Computed values

Formula & Case & Theory & Remark & Thermochemical threshold E$_{th}$(0 K) [eV] \\
\hline
the gas-phase dissociative ionization e⁻ + CoMe(CO)4 → CoMe(CO)3 + CO⁺ + 2 e⁻ & - & ωB97M-V//ωB97X-D3(BJ) & not checked against measurements; a ground state's spin is unsure & 15.28 \\
Al atom loss on electron ionization of gas-phase Al(OAc) (giving rearranged OAc⁺ + 2e⁻) & - & CCSD(T)//ωB97X-D3(BJ) & not checked against measurements & 13.08 \\
electron-attachment-induced cleavage of vapor-phase MoSF$_{2}$ into neutral MoF$_{2}$ and the atomic sulfur anion & - & B2GP-PLYP-D3(BJ)//ωB97X-D3(BJ) & not checked against measurements; spin-contaminated & 2.68 \\
gas-phase DEA channel SnH$_{2}$(PH$_{3}$) + e⁻ → SnH(PH$_{3}$)⁻ (as loosely bound fragments) + H & - & PBE0-D3(BJ)//ωB97X-D3(BJ) & not checked against measurements; a ground state's spin is unsure & 1.85 \\
gas-phase dissociative ionization e⁻ + BMe2(NHtBu) → BMe(NHtBu)⁺ + CH3 + 2 e⁻ & - & r2SCAN-D4//ωB97X-D3(BJ) & not checked against measurements & 9.58 \\
dissociative attachment of a free electron to an isolated LuH molecule producing Lu and H⁻ & - & PBE0-D3(BJ)//ωB97X-D3(BJ) & not checked against measurements; includes a large, rough spin-orbit shift; an atom's spin-orbit lowering may be too small & 2.37 \\
gas-phase dissociative attachment (e + TaCl$_{4}$(NSi$_{2}$H$_{6}$) → NSi$_{2}$H$_{6}$ + TaCl$_{4}$⁻) & - & B2GP-PLYP-D3(BJ)//ωB97X-D3(BJ) & not checked against measurements; a ground state's spin is unsure & 2.49 \\
dissociative attachment process e + WCl$_{2}$Br → Br + WCl$_{2}$⁻ in the gas phase & - & CCSD(T)//ωB97X-D3(BJ) & not checked against measurements; includes a large, rough spin-orbit shift; a ground state's spin is unsure & 1.68 \\
electron-attachment-induced cleavage of vapor-phase ZrCl(OH)$_{3}$ into neutral Zr(OH)$_{3}$ and the atomic chlorine anion & - & ωB97M-V//ωB97X-D3(BJ) & not checked against measurements & 1.57 \\
the gas-phase dissociative electron attachment e⁻ + TaHF2 → TaF2 + H⁻ & - & PBE0-D3(BJ)//ωB97X-D3(BJ) & not checked against measurements; a ground state's spin is unsure & 2.48 \\
e + CF$_{3}$CH$_{2}$OH → F + CF$_{2}$CH$_{2}$OH+ + 2e (dissociative ionization, gas phase) & parent molecule: 2,2,2-trifluoroethanol & ωB97M-V//ωB97X-D3(BJ) & - & 13.20 \\
electron-attachment-induced cleavage of vapor-phase SbH$_{2}$I into neutral SbHI and the atomic hydrogen anion & - & CCSD(T)//ωB97X-D3(BJ) & not checked against measurements & 1.94 \\
the gas-phase dissociative electron attachment e⁻ + MoH → Mo + H⁻ & - & r2SCAN-D4//ωB97X-D3(BJ) & not checked against measurements & 1.62 \\
gas-phase dissociative ionization e⁻ + HfCp(NH2) → HfCp⁺ + NH2 + 2 e⁻ & - & PBE0-D3(BJ)//ωB97X-D3(BJ) & not checked against measurements; a ground state's spin is unsure & 10.32 \\
the gas-phase dissociative ionization e⁻ + Zr(SiMe3)Cl3 → Zr(SiMe3)Cl2⁺ (rearranged) + Cl + 2 e⁻ & - & PBE0-D3(BJ)//ωB97X-D3(BJ) & not checked against measurements & 11.36 \\
electron-impact ion-pair formation from gas-phase AlH(PH$_{3}$) producing AlH⁻ and PH$_{3}$⁺ & - & B2GP-PLYP-D3(BJ)//ωB97X-D3(BJ) & not checked against measurements & 9.82 \\
gas-phase dissociative ionization e⁻ + MoO2Cl(OEt) → MoOCl(OEt)⁺ + O + 2 e⁻ & - & ωB97M-V//ωB97X-D3(BJ) & not checked against measurements & 14.22 \\
e + CFBrI → F + CBrI+ + 2e (dissociative ionization, gas phase) & - & r2SCAN-D4//ωB97X-D3(BJ) & not checked against measurements & 12.69 \\
dissociative attachment of a free electron to an isolated SeBr molecule producing Se and Br⁻ & - & B2GP-PLYP-D3(BJ)//ωB97X-D3(BJ) & not checked against measurements & -0.99 \\
gas-phase dissociative electron attachment e⁻ + TeMe(SiH3) → Te(SiH3)⁻ + CH3 & - & PBE0-D3(BJ)//ωB97X-D3(BJ) & not checked against measurements & -0.15 \\
ionizing collision of an electron with a free SrO molecule yielding Sr + O⁺ + 2e & - & B2GP-PLYP-D3(BJ)//ωB97X-D3(BJ) & not checked against measurements & 17.87 \\
the gas-phase dissociative ionization e⁻ + WF5(SH) → WF5 + SH⁺ + 2 e⁻ & - & r2SCAN-D4//ωB97X-D3(BJ) & not checked against measurements & 13.04 \\
the gas-phase dissociative electron attachment e⁻ + PtMe(cod) → Pt(cod)⁻ + CH3 & cod: 1,5-cyclooctadiene & PBE0-D3(BJ)//ωB97X-D3(BJ) & not checked against measurements & 2.04 \\
gas-phase dissociative electron attachment e⁻ + TaPhF4 → TaPhF3 + F⁻ & - & r2SCAN-D4//ωB97X-D3(BJ) & not checked against measurements & 2.93 \\
gas-phase dissociative ionization e⁻ + Ir(Me-amd)(C2H4) → Ir(C2H4) + Me-amd⁺ (rearranged) + 2 e⁻ & Me-amd: N,N'-dimethylacetamidinato & r2SCAN-D4//ωB97X-D3(BJ) & not checked against measurements & 11.83 \\
gas-phase dissociative ionization e⁻ + AlMe(NiPr2) → AlMe + NiPr2⁺ (rearranged) + 2 e⁻ & - & PBE0-D3(BJ)//ωB97X-D3(BJ) & not checked against measurements & 7.50 \\
gas-phase dissociative ionization e⁻ + BH(OMe) → B(OMe)⁺ + H + 2 e⁻ & - & PBE0-D3(BJ)//ωB97X-D3(BJ) & not checked against measurements & 11.32 \\
the gas-phase dissociative electron attachment e⁻ + TiOBr2 → TiOBr⁻ + Br & - & B2GP-PLYP-D3(BJ)//ωB97X-D3(BJ) & not checked against measurements & 2.59 \\
dissociative attachment process e + SiH$_{2}$(NiPr$_{2}$) → H + SiH(NiPr$_{2}$)⁻ in the gas phase & - & r2SCAN-D4//ωB97X-D3(BJ) & not checked against measurements & 2.05 \\
NH$_{2}$⁻ formation from La(NH$_{2}$)$_{2}$ by gas-phase DEA with loss of neutral La(NH$_{2}$) & - & ωB97M-V//ωB97X-D3(BJ) & not checked against measurements & 3.12 \\
gas-phase dissociative electron attachment e⁻ + NMe2Pr → CH3NCH2CH2CH3 + CH3⁻ & parent molecule: N,N-dimethylpropylamine & ωB97M-V//ωB97X-D3(BJ) & not checked against measurements & 3.20 \\
gas-phase dissociative electron attachment e⁻ + IrCp(CO)(OH2) → IrCp(CO)⁻ + H2O & - & ωB97M-V//ωB97X-D3(BJ) & not checked against measurements & -0.69 \\